Calculated properties

Compound & Space group & Theory & Result \\
\hline
La2I3Cl3 & P-6 & HSE06+D3 & formation energy from the elements -2.25 eV/atom \\
Sc3B4S & R-3m & r²SCAN & crystal density 3.71 g/cc; E_hull (compound itself excluded from the hull) 66 meV/atom; E_coh per atom 6.12 eV/atom; total DOS at the Fermi energy 0.34 per eV per atom \\